Computed values

| crystal | symmetry | theory | remark | ΔH_mix relative to Cu₅Zn₂Ga (I4/mmm) and Cu₅Al₂Ga (I4/mmm) [meV atom⁻¹] |
|---|---|---|---|---|
| Cu10AlZn3Ga2 | Amm2 | GGA-PBEsol | doubtful: the cell and its end members may not have kept one structure | -1.931 |
| Cu₁₀Al₃ZnGa₂ | Amm2, no. 38 | GGA-PBEsol | doubtful: the cell and its end members may not have kept one structure | -3.910 |